Task: estimate the DFT-LDA result for Al₂CuRu [P4/mmm].
Answer: density 7.102 g/cm³, mean distance to the nearest neighbour 2.544 Å, lattice constant a 3.021 Å, lattice constant c 5.601 Å and mean distance from the Cu site to its 14 nearest neighbours 2.734 Å

Q: What does DFT (PBEsol) give for CuW [P4/nmm]?
A: The density is 14.81 g/cm³, the mean distance to the nearest neighbour is 2.570 Å, the lattice constant a is 3.177 Å, the lattice constant c is 5.495 Å and the shortest distance from W to another atom is 2.624 Å.

Q: What does DFT (PBEsol) give for cuprite-type Ag₂O (+1.6% biaxial strain in the (001) plane)?
A: The density is 7.398 g/cm³, the mean distance to the nearest neighbour is 2.038 Å, the shortest distance from O to its first shell of neighbours is 2.038 Å, the longest distance from O to its first shell of neighbours is 2.038 Å and the strain normal to the (001) plane is -3.144 %.
In the lab, unstrained Ag2O (cuprite type, Pn-3m) shows a density of 7.318 g/cm³ (from cell volume).

Task: estimate the rev-vdW-DF2 result for GaSb [Pa-3].
Answer: density 5.929 g/cm³, mean distance to the nearest neighbour 2.663 Å, lattice constant a 7.542 Å and shortest distance from Ga to another atom 2.663 Å
As measured, GaSb (F-43m) has a density of 5.6137 g/cm³ (single crystal, 298 K).